DFT results

At the r2SCAN+D3(BJ)-ATM level, Si substituting for O (2-fold site) in palmierite-type Ba3Nb2O8 (space group R-3m) (1 in 32) shows a net spin moment of the cell of 2 μB and a largest spin moment on one atom of 0.654 μB.
At the HSE level, Mn replacing Cu (site 2 of 4) in GaIn2Cu3Se6 (space group #5) (1 in 6) (remark: doubtful: it includes the strain energy of another functional's geometry) shows a substitution energy of 0.25 eV.
According to GGA-PBEsol, a neutral Ge-on-Zr antisite (site 1 of 2) in Zr2TiGeO8 (space group P1) (36-atom cell, from the pure elements) has a defect formation energy of 5.62 eV.
At the HSE level, ordered RuGe0.5Sn0.5 (space group #123) shows a density of states within about 0.4 eV of the Fermi level of 0.171 states/eV per atom.
At the HSE level, a neutral O interstitial defect in Si7CGe6 (space group #146) (28-atom cell) (remark: doubtful) shows a calculated widest gap near the Fermi level of 1.168 eV.
At the r²SCAN level, As replacing O (site 1 of 4) in NiMgP2O7 (space group #5) (1 in 21) shows a lattice constant a of 6.782 Å, a lattice constant b of 8.247 Å, a lattice constant c of 4.600 Å, a mean distance from the doped site to its 2 nearest neighbours of 2.207 Å and a change in volume per atom of 6.399 %.
At the GGA-PBEsol level, a (100)-oriented surface of AlNaSi (space group #129) (12.3 Å film) shows a surface energy of 0.68 J/m².
According to r²SCAN, Ni6TiHf4Mg (space group #44) has a volume of 15.1 Å³ per atom.
At the HSE level, HfZn2O4 (space group #55) shows a calculated band gap of 4.41 eV.
At the GGA-PBEsol level, Sn4NiSb5 (space group #69) shows a volume of 26.1 Å³ per atom.
According to HSE, B substituting for C (site 5 of 8) in Zr3Si5C8 (space group P3m1) (1 in 24) has a calculated widest gap near the Fermi level of 1.318 eV, a calculated gap between filled and empty levels of 1.318 eV, a net spin moment of the cell of 1 μB and a largest spin moment on one atom of 0.283 μB.
At the r²SCAN level, Zn replacing Fe in GaFe2Sr3O9 (space group #164) (1 in 6) shows a density of states within about 0.4 eV of the Fermi level of 0.157 states/eV per atom, a net spin moment of the cell of 15.08 μB and a largest spin moment on one atom of 2.559 μB.
At the PBEsol+D3 level, BGe5N8 (space group #1) (close pair) (remark: doubtful: it includes the strain energy of another functional's geometry) shows an interaction energy of the pair (negative for attraction) of 0.257 eV.
According to GGA-PBEsol, the (001) surface of NpSe (space group Fm-3m) (11.4 Å film) has a mean distance to the nearest neighbour of 2.803 Å, a distance between the film's outermost nuclei of 8.998 Å and a shortest distance between two atoms of 2.757 Å.
At the GGA-PBEsol level, neutral antisite Fe on the Bi sublattice in AlFeBi2O6 (space group #148) (40-atom cell, from the pure elements) (remark: not the ground state) shows a defect formation energy of 1.48 eV.
At the PBEsol+D3(BJ) level, a neutral In vacancy (site 4 of 4) in In6P2As3Sb (space group #25) (24-atom cell, from the pure elements) (remark: doubtful: it includes the strain energy of another functional's geometry) shows a defect formation energy of 2.92 eV.
According to r²SCAN, W replacing Mo (14-fold site) in Cr4Mo5 (space group #139) (6.67% W) has a lattice constant a of 9.067 Å, a lattice constant c of 3.039 Å, a mean distance from the doped site to its 14 nearest neighbours of 2.812 Å and a change in volume per atom of -0.001 %.
According to HISS, ordered SnTe0.75Se0.25 (space group #221) (remark: doubtful: the cell and its end members may not have kept one structure) has an energy of mixing from SnTe and SnSe in the Fm-3m structure of 24.76 meV/atom.
At the r2SCAN+rVV10 level, the (10-10) surface of Ca3NiIn3Ge2 (space group P-62m) (6.3 Å film) shows a work function of 3.60 eV.
At the HSE level, a (110)-oriented surface of zinc carbodiimide (ZnCN2) (space group #122) (15.5 Å film) shows an ionization potential of 6.91 eV.
According to HSE, the (0001) surface of Rh3Al4 (space group R-3m) (13.4 Å film) has a density of states within about 0.2 eV of the Fermi level of 0.396 states/eV per atom.
According to HSE, Re replacing Nb in fergusonite gadolinium orthoniobate (25% Re) has a calculated gap between filled and empty levels of 2.272 eV, a net spin moment of the cell of 30 μB and a largest spin moment on one atom of 6.952 μB.
At the r²SCAN level, a neutral N self-interstitial in ZnCa2SrN (space group #123) (30-atom cell) shows a density of states within about 0.4 eV of the Fermi level of 0.589 states/eV per atom.
At the r²SCAN level, Sn4Pd3 (space group #2) shows a volume of 20.6 Å³ per atom.